DFT results

Calculations on RbCaAu2As2 (space group P-3m1, #164) (element: H) with r2SCAN yield an average binding energy of interstitial H of -0.09 eV, a volume expansion upon H insertion of -0.8 % and an incorporated H content x (atoms/f.u.) of 1.